Computed values

m-ZrO2 (-101) slab in vacuum (P21/c, 8 cation layers), double-sided HF adsorption, 3 per side per 35 Å² cell
functional: LDA on r²SCAN+rVV10 geometries
remark: not checked against measurements
surface formation energy (mean of both faces, relative to the crystal and free HF at 0 K): -1.19 J/m^2
energy with respect to the bulk monoclinic (P21/c) phase and isolated HF at 0 K: -328.5 meV per cation
integral adsorption energy per HF, starting from the uncovered film (negative for exothermic uptake): -1.992 eV

unsupported (010) nanosheet comprising 6 cationic layers of orthorhombic Pca21-HfO2, polar along c, each face carrying 3 H2O per 26 Å² surface cell
functional: HSE06 on r²SCAN+rVV10 geometries
remark: the same calculation in r2SCAN+rVV10 missed its lab check
surface formation energy (mean of both faces, relative to the crystal and free H2O at 0 K): -0.34 J/m^2
integral adsorption energy per H2O, starting from the uncovered film (negative for exothermic uptake): -1.243 eV

unsupported (011) nanosheet comprising 8 cationic layers of orthorhombic Pca21-Hf0.5Zr0.5O2, P ∥ c, alt. Hf/Zr planes, Cl⁻ ads. on (+) face, H⁺ ads. on (−) face, 1 each per 37 Å²
functional: HSE06 on r²SCAN+rVV10 geometries
remark: not checked against measurements
surface formation energy (mean of both faces, relative to the crystal and free HCl at 0 K): 0.99 J/m^2
energy with respect to the bulk monoclinic (P21/c) phase and isolated HCl at 0 K: 356.5 meV per cation
ΔE_bulk of the parent phase relative to the m-phase (P21/c): 66.5 meV per cation